Simulation summary

cubic Pt in Fm-3m was studied in r2SCAN+rVV10, where its m_spin(Pt) equals 0.00 μ_B.